Calculated properties

r²SCAN+rVV10 run on Pd₃Nb₂Se₈ in Pbam finished: net spin moment = 0.00 μ_B/atom
r²SCAN run on Ti4NbGe3 in P-31m, (0001) surface, slab: large finished: F adsorption energy (r2SCAN) = -2.693 eV
r²SCAN+rVV10 run on Y3Si6N11 in P4bm finished: density ρ = 4.15 g/cm3, energy above the convex hull of competing phases = -41 meV/atom, E_coh = 6.33 eV/atom
r²SCANh run on InBe₁₆Ge₁₅As₃₂ in P4̄ finished: theoretical bandgap energy = 0.00 eV
r²SCAN+rVV10 run on AgGaTe2 in I-42d finished: formation energy per atom = -0.30 eV/atom; vs experiment: formation enthalpy -140.2 kJ/mol
revTPSS run on PdAsSe in P213 finished: net spin moment = 0.00 μ_B/atom
PBEsol run on Heusler Ni2ZrGa in Fm-3m, (110) surface, no spin finished: E_vac − EF = 3.91 eV
r²SCAN run on InZn₃Pd₆ in P2₁/m finished: density ρ = 10.64 g/cm3, energy above the convex hull of competing phases = 24 meV/atom, E_coh = 3.69 eV/atom, DOS(EF) = 0.28 per eV per atom
r²SCAN run on Al₃Fe₄ in I4/mmm finished: degree of current spin polarization (negative when minority-spin dominated) = 0.00 %, lowest Drude plasma frequency in any crystal direction = 2.21 eV, maximum plasma frequency over all directions = 3.41 eV, resistivity–mean free path product = 22.2 10⁻¹⁶ Ω m², (ρλ)_min (best transport axis) = 18.6 10⁻¹⁶ Ω m², resistivity–mean free path product along the least favorable axis = 36.5 10⁻¹⁶ Ω m²
r²SCAN run on RhZr₂Ge₂ in C2/m finished: volume per atom = 17.7 Å3/atom
r²SCAN run on B1 YN, neutral vacancy on the N sublattice finished: vacancy-induced Δμ_tot = 0.00 μ_B
a hydrogen-like model (on r²SCAN+rVV10's band mass) run on Bi₂Se₃ in C2/m, interstitial H (remark: a hydrogen-like estimate) finished: deepest defect level measured from the nearest band edge = 0.00 eV, donor energy level below the bottom of the conduction band = 0.00 eV
GW (G₀W₀@r²SCAN) run on Y4Ga2O9 in P21/c, start: r²SCAN finished: theoretical bandgap energy = 6.07 eV
RPBE run on Y₂Ge₅(0 0 1) surface in Pmmn (remark: on the Y side of (001), next to Ge and Y) finished: dissociative adsorption barrier of gas-phase N₂ (RPBE) = 1.61 eV, DFT-RPBE N₂ dissociation barrier relative to the adsorbed molecule = 1.97 eV, N₂ dissociation TS energy (RPBE) = 1.613 eV, DFT-RPBE energy of side-by-side N₂ dissociation products = 0.28 eV
RPBE run on CaCu5-type YCu5 in P6/mmm, (0001) surface, slab: large finished: Ead of H using RPBE = -0.34 eV
r²SCAN run on Tl₃PdSr₂ in Cm finished: net spin moment = 0.00 μ_B/atom